Within rev-vdW-DF2 on r²SCAN+rVV10 geometries, the reaction Si-O + HCl → Si-Cl + H-O of one molecule with one Si-O bond in amorphous SiO2 of low density (at one 1.63 Å bond picked as typical, with the attacked Si bonded to 4 O, and the leaving O to 2 Si at an angle of 127° to the bond) (remark: the same calculation in r2SCAN+rVV10 missed its lab check on reaction energies; the glass is a bond-switching model) is found to have a reaction energy ΔE referenced to the isolated molecule and the bare glass, negative if favorable of 1.27 eV.

Within r²SCAN+rVV10//rev-vdW-DF2, the reaction Ti(CH3)2Cp2* → Ti(CH3)Cp2* + CH3* on Si/Ti-terminated Ti5Si3(0001) (remark: this method puts whole depositions too far uphill; run without spin, with rev-vdW-DF2's change with spin added; the program warned about an electronic state; an adsorbate's ring lies on the surface, and has nearly left its metal) is found to have a ΔE$_{rxn}$ (species adsorbed separately) of -3.10 eV.

dissociation of adsorbed Mo((CH$_{3}$)$_{3}$CN)2(NH$_{2}$) into adsorbed Mo((CH$_{3}$)$_{3}$CN)2 and adsorbed NH$_{2}$ on Mo/N-terminated β-Mo$_{2}$N(001) was studied in RPBE//rev-vdW-DF2 (remark: this method puts whole depositions too far uphill; the program warned about an electronic state), where its ΔE$_{rxn}$ (species adsorbed separately) equals -0.26 eV.

The reaction AlCl3(g) + NH2* → NH(AlCl2)* + HCl(g) (exchange with a surface group; the two bonds swap partners) at a surface In atom on otherwise bare InN(10$\bar{1}$0) (H bonded to a neighbouring N, A = 1.61 nm² per cell) was studied in RPBE//r²SCAN+rVV10 (remark: not checked against measurements; other bonds change too; the surface rearranged as it relaxed), where its energy of the separated products relative to the separated reactants equals -0.65 eV, its energy of reaction from isolated reactants to adsorbed products, before any product desorbs equals -1.02 eV and its E$_{des}$ of the gaseous product equals 0.37 eV.

Within RPBE//rev-vdW-DF2, the reaction Cu(hfac)(vtms)* → Cu(hfac)* + vtms* on Cu(111) (hfac: hexafluoroacetylacetonate, vtms: vinyltrimethylsilane, SiC5H12) (remark: this method puts whole depositions too far uphill) is found to have a ΔE$_{rxn}$ (species adsorbed separately) of 0.13 eV.

Pt(CH$_{3}$)(a) → Pt(CH$_{2}$)(a) + H(a) on the Pt(111) facet was studied in optB88-vdW//rev-vdW-DF2 (remark: this method puts whole depositions too far uphill), where its ΔE$_{rxn}$ (species adsorbed separately) equals 0.11 eV.

the elementary step HCOOH* → COOH* + H* on the Ru(0001) surface precovered by 1.9 chd nm⁻² (1.59 nm² cell, chd: 1,3-cyclohexadiene) was studied in RPBE//rev-vdW-DF2 (remark: not checked against measurements), where its ΔE$_{rxn}$ (species adsorbed separately) equals -0.67 eV.

Within RPBE//r²SCAN+rVV10, the etch step (*Si)2(*SiH)SiH + F2(g) → (*Si)(*SiH)SiHF + *SiF (F2 breaking the Si-Si back bond; doped with As; As in place of a subsurface Si, two bonds from the site) on hydrogen-passivated Si(100)-2×1 surface with one hydrogen atom on each dimer atom (computational cell spanning 1.18 nm² in the surface plane) (remark: not checked against measurements; a state is metallic, and so sensitive to the k-mesh; for very heavy doping, and the dopant's effect is uncertain by about 0.1 eV) is found to have an energy change on forming the product from the separated reactants of -5.91 eV.

the reaction SiH3Cl* → SiH3* + Cl* on Si-terminated tetragonal MoSi2(112) precovered with 3.6 (Cp) per nm² (1.65 nm² of surface per periodic cell) was studied in optB88-vdW//rev-vdW-DF2 (remark: not checked against measurements; the layer rearranges into a higher form than its reference, and a lower one may exist; the search may have missed a lower arrangement of the layer), where its ΔE$_{rxn}$ (species adsorbed separately) equals -0.22 eV.

CHCHCHCHCHCH* dissociation to 2 CHCHCH* on Ir(100) was studied in RPBE//rev-vdW-DF2 (remark: not checked against measurements), where its ΔE$_{rxn}$ (species adsorbed separately) equals -0.39 eV.

Within r²SCAN+rVV10//rev-vdW-DF2, the reaction ZrBr4* + SiCl3* → ZrBr3* + SiBrCl3* on Si-terminated ZrSi2(021) (axes c < a < b) (remark: this method puts whole depositions too far uphill) is found to have a ΔE$_{rxn}$ (species adsorbed separately) of 0.96 eV.

Within r²SCAN+rVV10//rev-vdW-DF2, CH$_{3}$O* → CH$_{3}$* + O* on Al/Ru-terminated RuAl(110) (remark: not checked against measurements; the slab's lower magnetic state isn't used) is found to have a ΔE$_{rxn}$ (species adsorbed separately) of -0.89 eV.

Within rev-vdW-DF2, the reaction SiH3CH3* → CH3* + SiH3* on Ni-terminated δ-Ni2Si(100) (axes b < a < c) precovered with 2.9 PF3 per nm² (1.05 nm² of surface per periodic cell) (remark: not checked against measurements; it may split as it lands; the layer rearranges into a higher form than its reference, and a lower one may exist) is found to have a ΔE$_{rxn}$ (species adsorbed separately) of -0.04 eV.

Within r²SCAN+rVV10, the ligand transfer F* + SiCl3(CH3) → Cl* + SiFCl2(CH3), which hands Cl to a top Ga atom (originally bonded to 5 F) on GaF$_{3}$(01$\bar{1}$2) surface at its five-coordinated site (simulation cell with a 2.01 nm² cross-section parallel to the surface) (remark: not checked against measurements; the ligand ends on another atom) is found to have a ΔE (separated reactants → separated products) of -0.73 eV and a desorption energy (E$_{des}$) of the gas-phase product of 0.74 eV.

the reaction Al(N(CH3)3)* → Al* + N(CH3)3* on Rh(111) precovered with 9.9 AlCl per nm² (1.01 nm² of surface per periodic cell) was studied in RPBE//rev-vdW-DF2 (remark: this method puts whole depositions too far uphill; the surface itself rearranges; the layer rearranges into a higher form than its reference, and a lower one may exist; an adsorbed state may be short-lived), where its ΔE$_{rxn}$ (species adsorbed separately) equals -0.53 eV.

Within rev-vdW-DF2//r²SCAN+rVV10, the ligand transfer F* + AlCl(CH3)2 → Cl* + AlF(CH3)2, which hands Cl to a top Sc atom (originally bonded to 5 F; already with 1 Cl in place of as many F) on ScF$_{3}$(100) surface at its five-coordinated site (simulation cell with a 1.62 nm² cross-section parallel to the surface) (remark: not checked against measurements; other bonds change too) is found to have an energy change from the most tightly bound state found to the separated products of 2.27 eV.

Within optB88-vdW//rev-vdW-DF2, AlCl$_{2}$* → AlCl* + Cl* on the Al-terminated Ni$_{2}$Al$_{3}$(10$\bar{1}$1) surface (remark: this method puts whole depositions too far uphill) is found to have a ΔE$_{rxn}$ (species adsorbed separately) of -0.46 eV.

Within RPBE//rev-vdW-DF2, the step HfF4* + SiI3* → HfF3* + SiFI3* on the Si-terminated (210) facet of HfSi (axes b < c < a) (remark: this method puts whole depositions too far uphill; an adsorbate has partly split) is found to have a ΔE$_{rxn}$ (species adsorbed separately) of 0.70 eV.

Within r²SCAN+rVV10//rev-vdW-DF2, the reaction AlH2(iPr-amd)* → AlH(iPr-amd)* + H* on Al/Cu-terminated η2-CuAl(001) (axes b < c < a) (iPr-amd: N,N'-diisopropylacetamidinate) (remark: this method puts whole depositions too far uphill) is found to have a ΔE$_{rxn}$ (species adsorbed separately) of 0.17 eV.

ligand loss from adsorbed Al(CH$_{3}$CH(CH$_{2}$)CH$_{3}$)3I to adsorbed Al(CH$_{3}$CH(CH$_{2}$)CH$_{3}$)2I plus adsorbed CH$_{3}$CH(CH$_{2}$)CH$_{3}$ on D0₂₃ ZrAl$_{3}$(110) with Al termination was studied in r²SCAN+rVV10//rev-vdW-DF2 (remark: this method puts whole depositions too far uphill; an adsorbate has partly split), where its ΔE$_{rxn}$ (species adsorbed separately) equals -0.43 eV.

Within RPBE//r²SCAN+rVV10, the reaction PH* → P* + H* (decomposition of an adsorbed fragment; the group's H moves to a surface Ge atom that is bonded to its site) bridging neighbouring atoms of two dimers in one row (Ge and Ge) on Ge(001)-(2×1) with no spectator adsorbates around the reaction site (cell cross-section 2.56 nm² parallel to the surface) (remark: not checked against measurements; the surface rearranged as it relaxed) is found to have a ΔE to the best-site product found of -0.11 eV.

The reaction PH2* + H* → PH* + H2(g) (elimination from an adsorbed fragment; the group's H leaves with the other site's H) at two bonded surface atoms (Ge-PH2 and Ge-H) on otherwise passivated Si(110):H surface (calculated in a cell of 1.25 square nanometers) was studied in RPBE//r²SCAN+rVV10 (remark: not checked against measurements; the path's product lies well above the lowest), where its reaction energy ΔE with the products at infinite separation equals 1.82 eV, its reaction energy to the bound products, pre-desorption equals 1.83 eV and its desorption energy E$_{des}$ of the gaseous product equals -0.01 eV.

The reaction O-AlMeCl* + O → O-AlCl(CH2)* + OH (hydrogen abstraction by a radical; following O-H* + AlMe2Cl → O-AlMeCl* + CH4; the grafted Al is bonded to one O and two OH of the surface) on hydroxylated α-Al$_{2}$O$_{3}$ (0001) with a bridging OH density of 15.3 nm⁻² (calculated in a cell of 1.37 square nanometers) was studied in HSE06-D3(BJ)//r²SCAN+rVV10 (remark: not checked against measurements), where its reaction energy with reactants and products at infinite separation equals -0.19 eV, its E(adsorbed products before desorption) − E(separated reactants) equals -0.67 eV and its desorption energy E$_{des}$ of the gaseous product equals 0.49 eV.

the reaction Co(tmeda)* → Co(CH3N(CH2)CH2CH2N(CH3)CH3)* + H* on Al/Co-terminated CoAl(110) precovered with 5.5 AlCl per nm² (0.91 nm² cell, tmeda: tetramethylethylenediamine) was studied in r²SCAN+rVV10//rev-vdW-DF2 (remark: this method puts whole depositions too far uphill; the energy of spin polarization is rev-vdW-DF2's; an adsorbed state may be short-lived; the slab's lower magnetic state isn't used), where its ΔE$_{rxn}$ (species adsorbed separately) equals -0.63 eV.